Crystal  Space group  System  Method  Remark  Result
reaction cyclo[C(CH2CH3)CH2CH2CHCH]* → EtCpH* + H* on Al/Ru-terminated RuAl(110)  -  EtCpH: 1-ethylcyclopentadiene  r2SCAN+rVV10//rev-vdW-DF2  the same calculation in rev-vdW-DF2 missed its lab check; the slab's lower magnetic state isn't used  activation energy from the adsorbed reactant 0.19 eV
vitreous TiSi2O6  -  one He atom  r2SCAN on r2SCAN+rVV10 geometries  not checked against measurements; a learned potential made the glass; in some cells counted from a lower form of the glass  solution energy at the most stable site (relative to the free gas, negative if bound, median of 5 cells) 0.00 eV
H2 on the Al/Co-terminated (110) surface of CoAl at an initial CH3 coverage of 7.7 nm⁻²  -  slab area 0.91 × 10⁻¹⁴ cm² per cell  RPBE//rev-vdW-DF2  the same calculation in rev-vdW-DF2 missed its lab check on clean surfaces; it may split as it lands  chemisorption or physisorption energy (negative if bound) 0.02 eV
chd(ads) → cyclo[CH2CHCHCHCHCH](ads) + H(ads) on CH2CHCH2-precovered Ir(111) (2.9 CH2CHCH2 per nm²)  -  1.03 nm² cell, chd: 1,3-cyclohexadiene  optB88-vdW//rev-vdW-DF2  the same calculation in rev-vdW-DF2 missed its lab check on clean surfaces' barriers; the layer rearranges into a higher form than its reference, and a lower one may exist; any barrier to entering the layer is left out  TS energy vs. gas-phase reactant -0.92 eV
TiSi  Pnma  gold diffusion via vacancies, Si-site substitution plus Si vacancy, b < c < a cell convention  DFT (r2SCAN)  -  Bader charge of Au in the lowest-energy configuration -1.76 e; magnetic moment of Au in the lowest-energy state 0 Bohr magnetons; defect relaxation volume in the ground state 3.3 Å3; minimum Au-Si distance in the ground state 2.44 Å; minimum Au-Ti distance in the ground state 2.59 Å
CdTe  -  arsenic–phosphorus complex (As_{Te}–P_{Te}), charge +2, C1 symmetry, local vibrational mode: the 3rd highest of 5 found about its light atoms  HSE06 at r2SCAN's lattice  the defect has a further local mode, which wasn't calculated  harmonic vibrational frequency (64-site supercell, single k-point) 284 cm-1
amorphous In-Zn oxide (In:Zn = 1:5)  -  nearest metal to an H on metal at interstitial H (charge -1)  r2SCAN ΔSCF  not checked against measurements; a learned potential made the glass; some sites aren't minima in HSE06; some sites include a lasting rearrangement of the glass; most sites probably have a lower form  Zn 2p ΔBE spread (1σ over the 22 selected sites that are Zn) 0.26 eV
reaction Sc(Me-amd)Cp2(g) + 2 SiHCl3(g) → ScSi(s) + SiCl4(g) + 5/2 CpH(g) + 1/4 C2H2(g) + HCN(g) + 5/4 H2(g) + 1/2 N2(g) + 2 HCl(g)  -  Me-amd: N,N'-dimethylacetamidinate  ωB97M(2) with measured sublimation enthalpies and rev-vdW-DF2's formation energy of the solid  the same calculation in ωB97M-V missed its lab check  reaction enthalpy at 298 K 6.74 eV
amorphous Ga-Zn oxide (Ga:Zn = 1:5)  -  Zn atom (bonded to 4 O; 2.45 Å from the defect) at interstitial H (charge -1; as a hydroxyl; nearest metals Zn at 2.3 Å, Zn at 2.3 Å, Zn at 2.4 Å, Zn at 2.4 Å and Zn at 2.5 Å)  LAK on r2SCAN geometries  such values missed their lab check; a learned potential made the glass; it may ionize in a larger cell; metals trap two of the electrons, and in HSE06 such forms are almost never as stable as charge +1; includes a lasting rearrangement of the glass  C_Q(⁶⁷Zn) 11.9 MHz
NH2-terminated α-cristobalite SiO2(101) at 4.9 NH2 nm⁻²  -  etch step (*O)3Si(NH2) + HF(g) → (*O)2SiF(NH2) + *OH (HF breaking the Si-O back bond), simulation box with 1.63 nm² in-plane area  HSE06-D3(BJ)//r2SCAN+rVV10  r2SCAN+rVV10 missed its lab check on barriers; a higher saddle may lie on the way; the saddle covers only a later part of the step; the saddle covers only part of the step; the surface is metastable, as it has a lower form  back-reaction barrier 0.58 eV
surface-hydroxylated m-ZrO2(-111) (4.5 OH_br/nm²)  -  F atom (bonded to C; one of 3 alike) of intact adsorbed CF3COOH, 0.75 nm⁻² coverage  PBEsol ΔSCF on r2SCAN+rVV10 geometries  not checked against measurements; at best metastable, as a reacted form is lower; a bond of the surface opens  chemical shift ΔEb of the fluorine 1s binding energy relative to fluorine bonded to carbon in CF3COOH vapour -1.92 eV
hexagonal La2O3  -  germanium-for-lanthanum substitution (Ge_{La}), total magnetic moment 0 μB for q = +1 and 1 μB for q = 0  DFT (r2SCAN)  one charge is never the lowest (negative U); the host also self-traps holes; such barriers missed their lab check, and real ones can be far lower  classical thermal barrier for hole capture from the 1D configuration-coordinate model, starting charge state 0 0.35 eV
pre-reaction complex of the gas-phase protolysis W(NH2)3Cl3 + NH3 → W(NH2)4Cl2 + HCl  -  singlet state  PBE0-D3(BJ)//ωB97X-D3(BJ)  not checked against measurements  ΔH(298 K) relative to separated reactants -28.8 kJ mol⁻¹
the aqueous cleavage of the Ge-N bond of GeF3-NH2 (a cluster model of the oxidised surface of a nitride of Ge) by acid hydrolysis with H3O⁺  -  3 further explicit waters, etchant at 1 mol/L, associative path  DLPNO-CCSD(T)/CBS//B3LYP-D4 plus ωB97M-V/SMD solvation  this method missed its lab check; the change with temperature is unreliable  log10 of the per-bond transition state theory rate in s⁻¹ at 80 °C in 1 M etchant -1.9; log10 of the per-bond transition state theory rate in s⁻¹ at 160 °C in 1 M etchant 0.9
loss of H⁺ and H2O from the neutral complex [FeCl2(H2O)4] to form [FeCl2(OH)(H2O)2]⁻ in water  -  -  ωB97M-V/SMD//B3LYP-D4 with 12 explicit outer waters  this method missed its lab check; the method's mean absolute error on like measurements is 1.6 log units  acid dissociation constant (pKa) at 25 °C 10.7; standard-state reaction Gibbs free energy (25 °C) 61.0 kJ mol⁻¹
short-circuited TiN(111)/Pca2_1-ZrO2(001)/TiN(111) heterostructure with each electrode terminated by its Ti plane  -  8 cation planes thick, rock-salt TiN strained to fit the film, abrupt single-domain model, polarization counted from cubic fluorite, with 1/2 N added for each outermost cation at its top interface, at the top electrode  LDA on r2SCAN+rVV10 geometries  the same calculation in r2SCAN+rVV10 missed its lab check; a band edge is near the Fermi level in r2SCAN+rVV10, so carriers may spill into the film; electrons in the film probably pin an interface's barrier; includes any change in the interface's bonding  change in electron barrier height on polarisation reversal (pointing away from the electrode minus towards it) 0.38 eV
monoclinic β-Ga2O3 (C2/m) with 4.17% of the Ga atoms replaced by Se (1.6×10²¹ cm⁻³)  -  neutral dopants periodically arranged on Cs sites with 4-fold oxygen coordination, undoped lattice constants from r2SCAN, SOC omitted  DFT (r2SCAN)  not checked against measurements; another form is close in energy, and other methods may prefer it  computed majority-channel Se p gap-level centroid, E − E_VBM 1.79 eV; computed lower band edge of the majority-spin Se p defect band within the gap, above EV 1.75 eV; computed highest energy of the majority-spin Se p-like gap state above the top of the valence band 1.82 eV; occupancy of the majority-spin Se p level in the band gap 100 %; share on Se of the majority-spin Se p level in the gap 46 %
reaction MoO2(acac)2* → MoO2(CH3C(O)CHC(CH2)O)(acac)* + H* on Mo(321) precovered with 5.4 Al per nm²  -  1.67 nm² cell, acac: acetylacetonate  rev-vdW-DF2  -  C-H bond length in the transition state (breaking bond) 1.49 Å; magnitude of the TS imaginary frequency with the slab atoms held fixed 931 cm-1; q_ads(TS), net Bader charge -4.33 e; ZPE correction to the forward barrier -0.11 eV
polar orthorhombic ZrO2 (space group Pca2_1) with 9.38% of the cations replaced by La and 9.38% by V  -  fully relaxed (zero stress), one Zr26La3V3O64 SQS realization, single ferroelectric domain, Voigt axes 1 ∥ long lattice vector and 3 ∥ P counted from fluorite  r2SCAN+rVV10  the polar phase is strongly distorted  piezoelectric tensor component e33 at fixed internal coordinates 0.48 C m⁻²; ion-relaxation contribution to e33 -2.17 C m⁻²; clamped-ion component C33 of the elastic tensor 405 GPa
O dangling bond (backed by one Si) with F in place of the O near the interface of SiO2 on Si(001) (model 2)  -  in the amorphous SiO2, 3.8 Å away from interface 2  DFT (r2SCAN)  one site in one model; its depth differs with its charge; not checked against measurements  passivation reaction energy (exothermic negative), exchanging atoms with F2 and O2 gas molecules, Fermi level at mid-gap of silicon -2.78 eV
In-Ga-Zn oxide (amorphous, 5:1:6 metal atomic ratio)  -  Zn atom (bonded to 4 O; 3.74 Å from the defect) (the higher in coupling of 2 such) at interstitial H (charge -1; as a hydroxyl; nearest metals Zn at 2.5 Å, Zn at 2.6 Å, Ga at 2.7 Å, In at 2.7 Å and In at 2.8 Å)  HSE06 on r2SCAN geometries  such values missed their lab check; a learned potential made the glass; it may ionize in a larger cell; metals trap two of the electrons, and in HSE06 such forms are almost never as stable as charge +1; includes a lasting rearrangement of the glass  C_Q(⁶⁷Zn) 28.5 MHz
monoclinic HfO2(010) sandwiched between TiN(001) electrodes  -  N atom (bonded to 1 N at 1.40 Å and 4 Ti at 1.99 to 2.15 Å; 2.4 Å from the defect's centre; 0.4 Å into the electrode from the electrode's outer plane) at interstitial F (2.3 Å into the electrode from the electrode's outer plane) in a stack  LAK ΔSCF on r2SCAN geometries  atoms' shifts narrowly missed their lab check; one small model of the interface; the stack has a lower, rebuilt form; includes a wider rearrangement of the stack; atoms move off their sites  N 1s CLS vs. the same atom with the defect absent 0.99 eV
gaseous TiCl3(hfac)  -  name: trichloro(hexafluoroacetylacetonato)titanium  ωB97M-V//ωB97X-D3(BJ)  not checked against measurements; far from the other functionals  adiabatic electron affinity (EA_a) 3.27 eV; VDE (anion) 3.85 eV
β-phase Si3N4 (0001) surface with areal densities of 6.0 NH2/nm² and 6.0 NH/nm²  -  band of the N-H stretch of hydrogen-bonded NH2 bonded to Hf and Si (one mode per cell) at the reacting site after the step N-H* + HfBr4 → N-HfBr3* + HBr, computational cell 1.5 nm² in area  rev-vdW-DF2  such values missed their lab check in r2SCAN+rVV10; the product may have lower forms  harmonic frequency ω 3115 cm-1
ordered Ga0.75Al0.25P  P-43m  gold-for-aluminum substitution (Au_{Al}), ordered alloy  hybrid DFT (HSE06)  -  upper limit of the stable charge-state range 1 e; lowest stable defect charge state -2 e
ordered Hf0.5Zr0.5O2  Pc  oxygen–zirconium divacancy (V_{O}–V_{Zr}), on the O sublattice with 2 Hf and 1 Zr neighbours, average bond length 2.11 Å, total magnetization 1 μB for q = +1 and 0 μB for q = 0, in a metastable structure at q = 0  DD-r2SCAN  -  ε(0/+) − Ev 1.90 eV; donor ionization energy (0/+) 4.43 eV
one adsorbed Al atom at a B-type step (triangular microfacet) of Al(111) with an alternating Al–Zn step edge  -  -  DFT-PBEsol  the same calculation in r2SCAN+rVV10 missed its lab check on metal adatoms; the adatom is metastable, as it's lower once it enters or rearranges the surface; the added element's arrangement is assumed  adsorption energy of the adatom attached to the step from the lower terrace, free-atom reference (negative = bound) -3.485 eV
alpha-Al2O3  -  nitrogen–copper complex (N_{O}–Cu_{i}), charge +2, spin 1, about C1 symmetry, nucleus: O with 4 Al at 1.90 to 2.09 Å and 1 Cu at 1.94 Å, 1.94 Å from the atom with the most spin, mean of 2 alike  r2SCAN on HSE06 geometries  the sign means little, as η is near 1  ¹⁷O nuclear quadrupole coupling e²Qq/h 2.75 MHz
gaseous SiF(OMe)2  -  name: fluorodimethoxosilicon  G0W0@ωB97X-D3(BJ)//ωB97X-D3(BJ)  not checked against measurements  IE of occupied level 1, numbered from the top with degenerate levels merged 8.7 eV; IE of occupied level 2, numbered from the top with degenerate levels merged 11.5 eV; IE of occupied level 3, numbered from the top with degenerate levels merged 12.0 eV; IE of occupied level 4, numbered from the top with degenerate levels merged 12.3 eV; IE of occupied level 5, numbered from the top with degenerate levels merged 12.5 eV; IE of occupied level 6, numbered from the top with degenerate levels merged 12.9 eV
clean Co(0001)  -  surface Co atom (bonded to H and 9 Co, and to Si of the adsorbate; 0.1 Å above the adsorbate-free surface's top heavy atom; one of 2 alike) beside the adsorbed product of the step SiH3(NiPr2) → SiH3* + NiPr2*, 1.19 nm⁻² coverage  r2SCAN ΔSCF on r2SCAN+rVV10 geometries  its lab check passed, but had no case like this; its calibration, in a metal, may not carry over; the product may have lower forms; about the mean of a spin-split line  EB(Co 2p3/2) (EF = 0, calibrated to one experimental line) 778.39 eV
amorphous-phase Ga2O3  -  Ga atom (bonded to 5 O at 1.85 to 2.04 Å), sample 6, generated by quenching, no defect introduced  DFT (r2SCAN)  such values missed their lab check; a learned potential made the glass; the sign means little, as η is near 1  C_Q(⁷¹Ga) -31.2 MHz; electric field gradient asymmetry parameter 0.92
1T-PtS2 (monolayer, free-standing), defect: N adatom  -  -  hybrid DFT (HSE06)  the same atoms are lower as another defect; not checked against measurements  binding energy of the free neutral atom to the sheet (positive if bound) 2.00 eV